Computed values

formula; case; method; remark; result
α-cristobalite SiO2(101) surface with 4.9 single silanol groups per nm²; "band of the Si-O stretch of OH bonded to Si (mixed with the bend of OH bonded to Si; motion of the slab's own bonds; the lower in wavenumber of 2 such; one mode per cell) at the reacting site after the step O-SiMe3* + BCl3 → O-BCl2* + SiMe3Cl (earlier: SiMe3(NMe2) binds at O-H and loses NMe2 as HNMe2), cell covering 1.6 square nanometres"; GGA-PBEsol; "not checked against measurements; the product may have lower forms; rough, from few k-points"; infrared intensity (per cell, summed over both in-plane directions) 24 km/mol
OH-functionalized Si(111) surface with one group bonded to each top-layer Si; "band of the antisymmetric Si-C stretch of CH3 bonded to Si (mixed with the rock of CH3 bonded to Si; 2 modes per cell) at the reacting site after the step O-H* + SiMe3(NMe2) → O-SiMe3* + HNMe2, cell covering 1.2 square nanometres"; GGA-PBEsol; "not checked against measurements; an idealized termination; the product may have lower forms"; infrared intensity (per cell, field normal to the surface) 0.1 km/mol
β-Si3N4(0001) with 6.0 NH2/nm² and 6.0 NH/nm²; band of the N-H stretch of weakly hydrogen-bonded NH bonded to two Si (2 modes per cell) at the reacting site before the step Ru(chd)(CO)3 → Ru(chd)(CO)2* + CO (chd = 1,3-cyclohexadiene), cell covering 1.5 square nanometres; GGA-PBEsol; not checked against measurements; infrared intensity (per cell, field normal to the surface) 37 km/mol